First-principles data

Compound, Space group, Case, experiment, Functional, Remark, Result
LuPS(100) surface, #62, -, -, r2SCAN meta-GGA, -, surface energy 0.4 J/m2
Ti2La3N6, #139, -, -, r2SCAN meta-GGA, -, density 6.19 g/cm³; energy above competing phases -66 meV/atom; cohesive energy 6.17 eV/atom; states at Fermi level 0.24 per eV per atom
"BAs (dopant: Be, doping density: 10^18.78/cm³, growth: 900 °C at anion share 0)", -, -, -, VASP (PBEsol), an upper limit, log10 of the compensating charge per cm³ 12
pyrochlore Ti2Y2O7, #227, -, formation enthalpy = -3874 kJ/mol (298 K), r2SCAN meta-GGA, -, energy of formation -3.6 eV/atom
Ni6GeSi2, #190, -, -, r2SCAN meta-GGA, -, net moment 0.0 μB/atom
C-doped Al40Ga4In4N48, -, -, -, HSE (32% exact exchange), -, energy over the unstrained binaries 53 meV per cation
Ca3GeO4Cl2, #62, -, -, r2SCAN meta-GGA, -, calculated band gap 5.0 eV
Co4ScB4, #142, -, -, r2SCAN meta-GGA, -, density 6.52 g/cm³; cohesive energy 5.73 eV/atom
"Re(0001)-supported Pt3Sn with an intermediate iridium layer (strain +1%, temperature 250 °C)", -, -, -, RPBE harmonic vibrations, -, C-O stretch of atop CO 2058 cm⁻¹
LaIr3Si2, P6/mmm, (10-11) surface, -, r2SCAN+rVV10, -, surface energy 2.0 J/m2
SrSeCl, #14, -, -, vdW-DF-cx, -, density 3.88 g/cm³
Pd2In2O7, Fd-3m, -, -, r2SCAN+rVV10, -, volume 11 Å³/atom